Simulation summary

Task: estimate the r²SCAN+rVV10 result for ThSc3Zr6Pt7Au3Pb7Sn3 (space group No. 160).
Answer: shear modulus 55 GPa and Young's modulus 144 GPa

Q: What does r2SCAN give for CsPd4Se2Cl4 (space group No. 111)?
A: The volume is 26 Å³ per atom.